DFT results

Compound; Symmetry; Case; Functional; Remark; Result
HgZrS2(11-20) surface; R-3m; slab thickness = 3.6 Å; BLYP; -; CBM depth below vacuum 4.1 eV
Pt3Cu2; P-3m1; (10-10) surface, 4.7 Å film; HSE; doubtful; work function φ 5.3 eV
VBi2SbO8; I-4; -; PBEsol+U; doubtful: the cell and its end members may not have kept one structure; mixing enthalpy with respect to I41/a BiVO4 and I41/a BiSbO4 21.8 meV atom⁻¹
ordered Ga0.5Al0.5Bi; R3m; -; rev-vdW-DF2; -; DOS near E_F (about ±0.2 eV) 0.060 states/eV per atom
InTeS(010) surface; P21/c; slab thickness = 10.4 Å; HSE12; doubtful: it includes the strain energy of another functional's geometry; surface formation energy 0.2 J m⁻²
Ru2CaGeAs(100) surface; I4mm; slab thickness = 4.2 Å; GGA-PBEsol; -; surface formation energy 1.7 J m⁻²
Ti2HfTe6; P-31m; -; HSEsol; -; computed band-gap energy 0.0 eV
W2Hf; P63/mmc; Ta(W) (6-fold site), 1 of 24 replaced; r²SCAN; -; DOS near E_F (about ±0.4 eV) 0.496 states/eV per atom